{"formula": "AlC2O3", "sg": "C2/m", "xc": "derived from perturbation theory for the dielectric response (r2SCAN)", "in-plane birefringence Δn": 0.256}
{"formula": "NbS₂Cl₂", "sg": "C2/m", "xc": "derived from perturbation theory for the dielectric response (r2SCAN)", "in-plane birefringence Δn": 0.132}
{"formula": "Au₄P₂S₆", "sg": "C2/m", "xc": "derived from perturbation theory for the dielectric response (r2SCAN)", "in-plane birefringence Δn": 0.350}
{"formula": "HgBrF", "sg": "Pmmn", "xc": "derived from perturbation theory for the dielectric response (r2SCAN)", "in-plane birefringence Δn": 0.504}
{"formula": "CuAuH2S2", "sg": "P2/c", "xc": "derived from perturbation theory for the dielectric response (r2SCAN)", "in-plane birefringence Δn": 0.370}
{"formula": "silver tricyanomethanide", "sg": "P2₁/m", "xc": "derived from perturbation theory for the dielectric response (r2SCAN)", "in-plane birefringence Δn": 0.472}
{"formula": "NbSe₂Cl₂", "sg": "P1̄", "xc": "derived from perturbation theory for the dielectric response (r2SCAN)", "in-plane birefringence Δn": 0.053}
{"formula": "LuOAt", "sg": "C2/m", "xc": "derived from perturbation theory for the dielectric response (r2SCAN)", "in-plane birefringence Δn": 0.044}